Computed values

Within r²SCAN, In2GaB6 (space group R-3m) is found to have a density of states within about 0.2 eV of the Fermi level of 0.245 states/eV per atom.